Calculated properties

Formula  Space group  Case  Theory  Remark  Result  measured
HfNbC₂  I4₁/amd  -  r2SCAN, with independent particles  -  365 nm k value of the film 1.84; film refractive index at 365 nm 3.50  -
RbTaS₅  P2₁/c  -  r2SCANh  -  ε_∞ 4.88; lowest optical phonon frequency at Γ 16 cm⁻¹; highest zone-centre phonon wavenumber with the longitudinal-optical (LO) correction 535 cm⁻¹  -
K₃AuTe  Pnma  (121) face  r2SCAN  -  ionisation energy 3.5 eV  -
BaW2O6  Cmcm  (120) surface  r2SCAN  -  work function 2.8 eV  -
RbReO₄  I4₁/a  -  r2SCAN+rVV10  -  heat of formation -2.1 eV/atom  formation enthalpy -256.9 kcal/mol (298 K)
MnSiO₃  C2/c  -  harmonic phonons (r2SCAN+U, with PBEsol+U's Born charges)  -  minimum Γ-point optical phonon frequency using r2SCAN with a Hubbard U correction (imaginary modes negative) 70 cm⁻¹; r2SCAN+U wavenumber of the highest optical mode at Γ excluding the non-analytical term 1034 cm⁻¹; minimum phonon frequency over cell-doubling q-points calculated with r2SCAN+U (negative values indicate imaginary modes) -38 cm⁻¹; largest imaginary phonon frequency (r2SCAN+U, reported as negative, 0 if none) -38 cm⁻¹; maximum phonon frequency ω_max calculated with r²SCAN+U 1097 cm⁻¹  -
Y2CTe  P63/mmc  -  Boltzmann equation in r2SCAN  without scattering by electrons; metallic, and in good metals electrons carry most of the heat; the lattice part leaves out scattering by electrons, so may be too high  ratio of κ_L in the most conductive direction to that in the least conductive at room temperature (Boltzmann transport, r²SCAN) 1.14; smallest principal value of the lattice thermal conductivity tensor at room temperature from the Boltzmann transport equation with r²SCAN 5.31 W/(m·K); average κ_L (r2SCAN, 300 K) 5.56 W/(m·K)  -
Ca₂Pt₈Si  Amm2  -  r2SCAN  -  heat of formation -0.8 eV/atom  -